DFT results

EtCp adsorbed on Ni/Si-terminated NiSi(111) precovered with 1.3 (EtCp) per nm², 1.54 nm² cell by optB88-vdW//rev-vdW-DF2 (remark: the same calculation in rev-vdW-DF2 missed its lab check on clean surfaces; the clean surface's cell may differ in width) => adsorption energy penalty vs. the clean surface (positive = weaker binding) 0.05 eV